Crystal, Symmetry, System, Functional, Remark, Result
trigonal V4As2CN, P-3m1, -, N12, -, density of states within about 0.2 eV of the Fermi level 0.694 states/eV per atom
tetragonal AuAg3, I4/mmm, -2% biaxial strain in the (001) plane, DFT-LDA, -, density of states within about 0.2 eV of the Fermi level 0.262 states/eV per atom; mean Fermi velocity 12.86 10⁵ m/s
monoclinic FeNi2Te4, C2/m, -, r²SCAN+rVV10+SOC, -, density of states within about 0.2 eV of the Fermi level 0.713 states/eV per atom
tetragonal CaAgCuSi2, I-4m2, at 4.5 GPa, r²SCAN-L, -, density of states within about 0.2 eV of the Fermi level 0.274 states/eV per atom
Y2Ir2Cd, Immm, -, N12, -, density of states within about 0.2 eV of the Fermi level 0.627 states/eV per atom
orthorhombic NbZr3C2N2, Cmmm, -, r2SCAN meta-GGA, -, density of states within about 0.2 eV of the Fermi level 0.311 states/eV per atom
hexagonal CaMgSn, P6_3mc, -, r2SCAN meta-GGA, -, density of states within about 0.2 eV of the Fermi level 0.085 states/eV per atom
rhombohedral In4NAs3, R3m, -0.8% biaxial strain in the (0001) plane, r2SCAN meta-GGA, -, "density of states within about 0.2 eV of the Fermi level 0.084 states/eV per atom; energy relative to the unstrained cell 1.232 meV/atom; mean in-plane stress, positive in tension -0.994 GPa"
cubic VRuAgZn, F-43m, -, HSEsol, -, density of states within about 0.2 eV of the Fermi level 0.216 states/eV per atom; spin polarisation near the Fermi level -17.98 %; largest spin moment on one atom 1.905 μB
trigonal W3S2Se4, P3m1, -, HLE17, doubtful, density of states within about 0.2 eV of the Fermi level 0.414 states/eV per atom
cubic TiRhCuGa, F-43m, +2.4% biaxial strain in the (111) plane, rMS-RPBEl, -, "density of states within about 0.2 eV of the Fermi level 0.755 states/eV per atom; mean Fermi velocity 3.064 10⁵ m/s; energy relative to the unstrained cell 13.82 meV/atom; mean in-plane stress, positive in tension 6.771 GPa"
tetragonal RuSi2, P4/mmm, -, r2SCAN meta-GGA, -, density of states within about 0.2 eV of the Fermi level 0.267 states/eV per atom; mean Fermi velocity 4.406 10⁵ m/s
trigonal HfZrTiTe6, P3m1, -, r2SCAN meta-GGA, -, density of states within about 0.2 eV of the Fermi level 0.311 states/eV per atom
fluorite-type NiSi2, -, -2.25% biaxial strain in the (110) plane, HSE06 hybrid DFT, -, "density of states within about 0.2 eV of the Fermi level 0.230 states/eV per atom; mean Fermi velocity 7.340 10⁵ m/s; energy relative to the unstrained cell 8.530 meV/atom; mean in-plane stress, positive in tension -5.063 GPa"
orthorhombic TiMo3, Cmcm, on the lattice of TiV3, r2SCAN meta-GGA, -, density of states within about 0.2 eV of the Fermi level 0.636 states/eV per atom
orthorhombic Sr2GaSi3, Pmm2, -, HSE06 hybrid DFT, -, density of states within about 0.2 eV of the Fermi level 0.352 states/eV per atom